DFT results

When Pt2CuAl (P4/mmm) (uniaxial strain ε = -1.5% along [110]) is calculated with EAM (force field) (remark: doubtful: it relaxed to a cell whose proportions differ from the given one's by over 8%), the energy relative to the unstrained cell is 1.816 meV/atom and the uniaxial stress, positive in tension is -2.785 GPa.